We ran r2SCAN + T-matrix and Boltzmann transport on Cl on C's site in 3C-SiC (F-43m) (charge +3, no free-carrier scattering) (remark: this method missed its lab check on dopants that give free carriers; the defect's scattering is probably a little low; may not be converged in the phonon mesh) and found that its number density of defects degrading the 300 K lattice thermal conductivity by 10% is 5.2e+18 per cm³ and its number density of defects degrading the 300 K lattice thermal conductivity by 50% is 1.1e+20 per cm³.